First-principles data

## TaRu5 (C2/c)
HSE06 results
DOS near EF (about ±0.4 eV): 0.771 states/eV per atom

## In5GaP6 (C2), (100) surface, 12.3 Å film
HISS results
remark: doubtful: it includes the strain energy of another functional's geometry
E_surf: 0.78 J m-2

## AuIn (P63/mmc), (10-10) surface, 3.7 Å film
HSE06 results
remark: doubtful: it includes the strain energy of another functional's geometry
E_surf: 0.61 J m-2

## Zr3Nb2N5 (C2/m), (110) surface, 12.0 Å film
r2SCAN results
mean nearest-neighbour distance: 2.137 Å
slab thickness d between the centres of the outermost atoms: 11.12 Å
smallest interatomic separation: 1.893 Å

## BiSb5Se6Te3 (P1), neutral Te vacancy (next to 1 Bi and 5 Sb), 30-atom cell, from the pure elements
optPBE-vdW results
remark: doubtful: it includes the strain energy of another functional's geometry
defect formation energy: 1.32 eV

## Ag₂O₄P (Fddd), arsenic incorporated on the phosphorus sublattice (AsP), 1 in every 6 substituted
BEEF-vdW results
remark: doubtful: it includes the strain energy of another functional's geometry
substitution energy: 3.83 eV

## AgMn₂Pt (F222)
SOGGA11 results
calculated electronic band gap: 0.00 eV

## Ni₃Si₂Y (P6₃/mmc), lanthanum incorporated on the yttrium sublattice (LaY), 16.7% La substitution
r2SCAN results
remark: doubtful: differences from other cells or methods may come from unequal k-meshes, smearings or other settings
DOS near EF (about ±0.4 eV): 0.560 states/eV per atom

## EuCu2Ga2 (P4/nmm)
r2SCAN results
DOS near EF (about ±0.4 eV): 1.521 states/eV per atom
near-EF spin polarization: 66.43 %
largest atomic spin magnetic moment: 6.796 μB

## Ge₃Mg₂O₆Sn (Cm)
r2SCAN results
cell volume per atom: 15.0 Å³/atom

## AgInNi₄ (F-43m), neutral silver-site vacancy (VAg), 24-atom supercell
SOGGA results
remark: not the ground state; doubtful
DOS near EF (about ±0.4 eV): 1.125 states/eV per atom

## (101) Pd₄RhSc₅ surface (P4/mmm), d_slab = 12.8 Å
HISS results
calculated electronic band gap: 0.00 eV